Computed values

formula & space group & system & method & remark & result \\
\hline
NH₂-terminated α-cristobalite SiO₂(101) (4.9 NH₂/nm²) & - & band of the wag of NH2 bonded to Hf and Si (the higher in wavenumber of 2 such; one mode per cell) at the reacting site after the step N-H* + HfCl4 → N-HfCl3* + HCl, cell area 1.6 nm² & HSE06-D3(BJ) & not checked against measurements; one of several forms of this termination; the product may have lower forms & infrared intensity I⊥ (per cell, field perpendicular to the surface plane) 36 km/mol \\
bare GaN(10-10) & - & ordered monolayer of the phosphonic acid C6H2F5O3P (R-PO(OH)2 → RPO3H* + H*, R = pentafluorophenyl, H* on a surface anion), 4.06 molecules per nm², 2 per cell & rev-vdW-DF2 & protons moved, so the layer isn't quite the equation's product & mean molecule–substrate bond count 1.5 per molecule; average O(molecule)–Ga(surface) bond distance 1.87 angstrom \\
gas-phase dissociation HiPr-fmd → CH3CHNCHNHCH(CH3)2 + CH3 & - & parent molecule: N,N'-diisopropylformamidine & CCSD(T)//ωB97X-D3(BJ) & not checked against measurements & D_0 3.33 eV \\
[As(C₂O₄)₂(OH)₂]⁻ in aqueous solution & - & octahedral, singlet, ligand bound by 4 carboxyl O; ligand, in any protonation state: oxalate & B3LYP-D4/C-PCM with no outer waters & - & highest normal-mode frequency (harmonic) 3752 cm⁻¹ \\
CaF₂ bulk & Fm-3m & etch reaction CaF2(s) + pyridine(g) → CaF2(py)(g) (py = pyridine) & r2SCAN+rVV10 & - & overall reaction energy, normalised to the number of atoms removed 3.52 eV \\
amorphous In-Ga-Zn oxide (In:Ga:Zn = 2:1:3) & - & Zn atom (bonded to 4 O at 1.92 to 2.09 Å), defect-free, quenched sample 7 & HSE06 on r2SCAN geometries & such values missed their lab check; a learned potential made the glass & nuclear quadrupole coupling constant C_Q of ⁶⁷Zn 38.3 MHz \\
H-covered Ge(001)-2×1 & - & reaction Si3H8(g) + H* → Si2H5* + SiH4(g) (exchange with a surface group; the molecule's Si atom gives one of its own H atoms to the leaving group, and takes the surface's) at a surface Sn atom next to Ge, 2.56 nm² surface cell & HSE06-D3(BJ)//r2SCAN+rVV10 & not checked against measurements & adsorption energy of the reactant before it reacts (negative values mean binding) -0.69 eV; reaction energy after desorption of the gaseous product, relative to the separated reactants -0.67 eV; pre-desorption reaction energy, from separated reactants to adsorbed products -0.96 eV; E_des of the gaseous product 0.29 eV \\
a-InGaZnO₄ with 6.9 surface OH sites per nm² & - & band of the symmetric W-O stretch of O bonded to Ga and W (mixed with the Ga-O stretch of O bonded to Ga and W; one mode per cell) at the reacting site after the step O-H* + O-WF5* → (O)2WF4* + HF (earlier: WF6 binds at O-H and loses F as HF), cell area 1.2 nm² & rev-vdW-DF2 & such values missed their lab check in r2SCAN+rVV10; one small patch, and a learned potential made the glass; the product may have lower forms & harmonic vibrational wavenumber ν̃ 873 cm⁻¹ \\